Computed values

aqueous conversion of [Cd(C2H5O7P2)(H2O)4]⁻ (octahedral, singlet, ligand bound by 2 phosphoryl O, protonated at alcohol O and phosphoryl O) to [Cd(C2H5O7P2)(H2O)5]⁻ (capped trigonal prismatic, singlet, ligand bound by 2 phosphoryl O, protonated at alcohol O and phosphoryl O), balanced by liquid water; ligand, in any protonation state: 1-hydroxyethane-1,1-diphosphonate; LC-ωPBE-D3(BJ)/SMD//B3LYP-D4 with no outer waters (remark: not checked against measurements); standard Gibbs free energy change at 25 °C: 16.9 kJ/mol
an O vacancy near the interface of amorphous HfO2 on monolayer WSe2, 4.6 Å into the amorphous HfO2 from interface 1, at a site bonded to 4 Hf; HSE06+D3(BJ) (remark: one site in one model; one charge is only metastable; a lower structure may be missing; this method missed its lab check; includes rebonding); vertical level for charge +1 → +2 above the VBM of monolayer WSe<sub>2</sub>: 0.25 eV; ionic relaxation energy in charge state +2 after a vertical transition from charge state +1: 1.66 eV; mass-weighted structural difference between the equilibrium geometries in charge states +2 and +1: 15.6 amu^½ Å
In on Hf's site near the interface of amorphous HfO2 on amorphous In3GaZn2O8, 5.6 Å into the amorphous HfO2 from interface 2, at a site bonded to 6 O; r²SCAN (remark: one site in one model; a metastable level in HSE06; involves a charge at which the stack's own anions bond to each other; the same calculation in HSE06 missed its lab check); +1/0 CTL referenced to the VBM of amorphous In<sub>3</sub>GaZn<sub>2</sub>O<sub>8</sub>: 0.46 eV
substitutional N on the O site plus added H near the a-SiO<sub>2</sub>/a-InGaZnO<sub>4</sub> heterointerface (interface model 2), 1.5 Å into the amorphous InGaZnO4 from interface 1; r²SCAN (remark: one site in one model; the defect moves or rebonds away from this site; an unsure charge correction; the passivant doesn't stay bonded at the defect; a nearby site is lower; a lower state of another sort isn't counted; includes a wider rearrangement of the stack; its depth differs with its charge; not checked against measurements); binding energy with respect to atomic H (positive = exothermic binding), q = +4 → +4: 2.96 eV
TiC(100)-supported Sb_5 cluster (bare support), lowest form found, unreacted with the surface; RPBE (remark: the same calculation in r2SCAN+rVV10 missed its lab check); energy released per atom when isolated adatoms aggregate into the cluster (positive if exothermic): 0.49 eV; adatom detachment energy (one atom, final state an isolated adatom): 0.32 eV; energy released per atom on forming the adsorbed cluster from free gas-phase atoms (positive if exothermic): 2.51 eV; fragmentation energy into adsorbed clusters of 3 and 2 atoms: -0.01 eV
Ni substituting for Al at the Σ3 (111)[1-10] symmetric tilt grain boundary in CsCl-type RuAl, 1.62 solute atoms per nm²; r2SCAN + Landauer transport (remark: this method missed its lab check on pure metals' clean boundaries; may not be converged; its magnetic state is unsure); spin-resolved specific resistance (spin up): 3.62 fΩ m²; spin-down resistance-area product: 3.69 fΩ m²
amorphous InGaZnO4 with 6.9 OH per nm², band of the O-H stretch of weakly hydrogen-bonded OH bonded to two Zn (one mode per cell) at the reacting site before the step O-SiH3* + H2O → O-SiH2(OH)* + H2 (earlier: SiH3(NiPr2) binds at O-H and loses NiPr2 as HNiPr2), 1.2 nm² cell; r2SCAN+rVV10 (remark: not checked against measurements; one small patch, and a learned potential made the glass); IR intensity per cell from the dynamic dipole normal to the surface: 15 km/mol
gas-phase dissociative electron attachment e⁻ + MgCp(iPr) → Mg(iPr) + Cp⁻; r2SCAN-D4//ωB97X-D3(BJ) (remark: not checked against measurements); thermochemical threshold at 0 K: 1.72 eV
CaF2 in Fm-3m, vacancy of F, net spin 1 μB at charge 0 and 0 μB at charge -1; DD-r2SCAN; acceptor ionization energy (−1/0): 11.06 eV; (−1/0) CTL below the CBM: 1.71 eV
α-cristobalite SiO2(101) with 4.9 single silanols per nm², reaction O-WF5* + tBuOH → O-WF4(OtBu)* + HF (co-reactant's ligand exchange; following O-H* + WF6 → O-WF5* + HF; the grafted W is bonded to one O of the surface), 1.63 nm² cell; r2SCAN+rVV10 (remark: charges from the smooth valence density); transition-state Bader charge of the reacting tungsten atom: 3.31 e; transition-state Bader charge of the reacting fluorine atom: -0.73 e; transition-state Bader charge of the reacting oxygen atom: -1.10 e; transition-state Bader charge of the reacting hydrogen atom: 0.72 e
one Ir atom replacing one Si atom 0.4 Å under the Si-terminated (10-12) face of NbSi<sub>2</sub>; rev-vdW-DF2 (remark: this method missed its lab check on pure metals); Ir-for-Si substitution energy vs. solid iridium and silicon: 1.16 eV; impurity segregation energy, E(this site) − E(same site type 4.1 Å deep): -0.29 eV
near-interface N_O in an a-HfO<sub>2</sub>/a-InGa<sub>3</sub>Zn<sub>2</sub>O<sub>8</sub> stack, 1.5 Å into the amorphous InGa3Zn2O8 from interface 1, at a site bonded to 2 Ga + 1 Hf; HSE (remark: one site in one model; a metastable level; the glass itself may hold the carrier; includes a wider rearrangement of the stack; not converged with the cell's size; its depth differs with its charge; this method missed its lab check); +4/+1 CTL referenced to the VBM of amorphous InGa<sub>3</sub>Zn<sub>2</sub>O<sub>8</sub>: 2.59 eV
aq. HO<sub>2</sub>⁻ oxidation of Si(SiH<sub>3</sub>)(OH)<sub>2</sub>-SiH<sub>3</sub> (Si-Si bond, Si cluster model), 1 further explicit water, etchant at 1 mol/L, an alternative to the lowest path found, multistep oxidation; DLPNO-CCSD(T)/CBS//B3LYP-D4 plus ωB97M-V/SMD solvation (remark: this method missed its lab check; with so few waters the barrier may be far off); Gibbs free energy of activation ΔG‡ at 25 °C for the greatest climb from the reactants or any previously reached minimum: 38.2 kJ/mol
amorphous In-Ga-Zn oxide (In:Ga:Zn = 3:1:2), In atom (bonded to 5 O; to 6 O without the defect; 2.65 Å from the defect) at interstitial H (charge +1; as a hydroxyl; nearest metals Ga at 2.3 Å, In at 2.7 Å, In at 2.7 Å, In at 2.9 Å and In at 2.9 Å); r²SCAN (remark: such values missed their lab check, which had only other elements; a learned potential made the glass; includes a lasting rearrangement of the glass); quadrupole coupling constant C_Q of ¹¹⁵In: 290 MHz; electric field gradient asymmetry parameter: 0.39
TaN in P-6m2, cleavage fracture on a (10-10) plane decorated with C_N substitutional defects, WC-type structure, 2.95 C per nm² or 1 per 4 primitive cells of the plane, neutral cell, cut between atomic planes 1.70 Å apart, with N outermost on one side and Ta on the other, with C on the relaxed surface after cleaving; r²SCAN (remark: r2SCAN probably overstates the clean faces' magnetism; the clean faces are a reconstruction, which may need heat to form); workfunction (of the face with C, on the side cut with Ta outermost): 4.07 eV
Nb at the coincidence boundary between Ru (0001) and trigonal α-quartz SiO<sub>2</sub> (0001) terminated by O, substituting on the most compressed Ru site, one solute atom per 0.82 nm², matched at 13:4 surface cells, rotated by 13.9°, SiO2 strained by -0.9% and -0.9%; r²SCAN (remark: not checked against measurements; an idealized interface, with no sites tried inside the SiO2; may depend strongly on the coverage); segregation energy ΔE<sub>seg</sub> from a bulk Ru substitutional site (negative if bound): -1.86 eV